PtSnS₂Se₂ in Pm, monoclinic, 2D sheet, layer count 2; LDA (remark: doubtful: the k-points may have missed a band edge, or a crossing of bands); E_vac − E_VBM: 5.44 eV